Calculated properties

Zn3FeGe2O8 in #14 / PBE+U / cell volume per atom 11.7 Å^3/atom